First-principles data

| formula | symmetry | system | functional | remark | result |
|---|---|---|---|---|---|
| aluminum (Al) | Fm-3m, No. 225 | S substituting for Al at the (111) coherent twin boundary | PBEsol on rescaled r2SCAN geometries (VASP) | not checked against measurements; a lower structure may be missing | E_seg at the site nearest the fault plane, negative for binding -0.165 eV |
| wurtzite AlN | P63mc | Be on Al's site next to Si on Al's site, charge +1, spin 1/2, about Cs symmetry, nucleus: Si with 4 N at 1.77 to 1.78 Å, part of the defect, 4.97 Å from the atom with the most spin | r2SCAN on HSE06 geometries | - | local spin population from Voronoi analysis 0.001 electrons |
| a-GaZnO (Ga:Zn = 1:1) | - | O atom (bonded to 2 Ga and 1 Zn; 3.16 Å from the defect) at interstitial H (charge -1; as H on metal; nearest metals Zn at 1.6 Å, Ga at 1.8 Å, Zn at 2.4 Å, Ga at 3.0 Å and Zn at 3.1 Å) | LAK on r2SCAN geometries | such values missed their lab check; a learned potential made the glass; usually not the lowest form at this charge | NQCC C_Q for ¹⁷O 4.54 MHz |
| polar orthorhombic ZrO2 (space group Pca2_1) with 3.12% of the cations replaced by Sc and 1.56% of the anions replaced by Cl | - | stress-free, one quasi-random Zr31ScO63Cl cell, uniform polarization reversal through the tetragonal structure | GGA-PBEsol | the same calculation in r2SCAN+rVV10 missed its lab check; real films switch at far lower fields | intrinsic coercive field for forward switching, from the steepest slope of the energy path 9.7 MV/cm; backward intrinsic coercive field (maximum-slope estimate from the switching path) 11.0 MV/cm |
| the aqueous cleavage of the Sn-O bond of SnF3-OSn(OH)3 (a cluster model of SnO2) by F⁻ | - | 3 further explicit waters, etchant at 1 mol/L, a path on which the metal first binds the new group | PBE0-D3(BJ)/SMD//B3LYP-D4 | this method missed its lab check; rough, as its top isn't a saddle; the metal has fewer neighbors than in many solids, so may react far more easily than its film; the metal may hold too few waters; ωB97M-V's barriers on metals are below measured ones; forms with a further bridge, which can be much lower, were left out | effective activation Gibbs energy at 25 °C (maximum rise above the lowest preceding minimum, reactants included) 75.9 kJ/mol; log10 of the pseudo-first-order Eyring rate constant per bond in s⁻¹ at 25 °C and 1 mol/L etchant -0.5 |
| aqueous cleavage of the Hf-O bond of Hf(OH)3-OZr(OH)3 (a cluster model of doped or mixed HfO2) by water | - | 3 further explicit waters, in pure water, hydrolysis | ωB97M-V/C-PCM//B3LYP-D4 | this method missed its lab check; the metal has fewer neighbors than in many solids, so may react far more easily than its film; the metal may hold too few waters; ωB97M-V's barriers on metals are below measured ones; forms with a further bridge, which can be much lower, were left out | effective activation Gibbs energy at 25 °C (maximum rise above the lowest preceding minimum, reactants included) 58.0 kJ/mol; log10 k (Eyring, per bond, k in s⁻¹, 25 °C, pure water) 2.6 |
| the reaction CH3CH(CH3)CH(CH3)CH3* → CH3CH(CH3)C(CH3)CH3* + H* on Al/Ru-terminated RuAl(110) | - | - | harmonic transition-state theory on r2SCAN+rVV10//rev-vdW-DF2 | the same calculation in rev-vdW-DF2 missed its lab check on barriers; the slab's lower magnetic state isn't used | 200 °C forward rate constant, log10(k/s⁻¹) 3.6; 300 °C forward rate constant, log10(k/s⁻¹) 5.2; 400 °C forward rate constant, log10(k/s⁻¹) 6.3; log10 of the reverse rate coefficient in s⁻¹ per surface site at 300 °C, for unit coverages of the reacting species 5.1; log10 of the reactive uptake coefficient per gas-surface collision at T = 300 °C -3.7 |
| o-hafnia | Pca21, No. 29 | Sr atom occupying a Hf lattice site paired with a Sr atom occupying a Hf lattice site, charge 0, spin 1, about C1 symmetry, nucleus: Sr with 8 O at 2.31 to 3.09 Å, part of the defect, 3.35 Å from the atom with the most spin | HSE | the electron may be partly the host's own; the isotropic part lacks core polarization | smallest-magnitude principal value of the ⁸⁷Sr hyperfine tensor -0.03 MHz; ⁸⁷Sr principal hyperfine coupling constant of intermediate magnitude 0.05 MHz; ⁸⁷Sr principal hyperfine coupling constant of largest magnitude 0.08 MHz |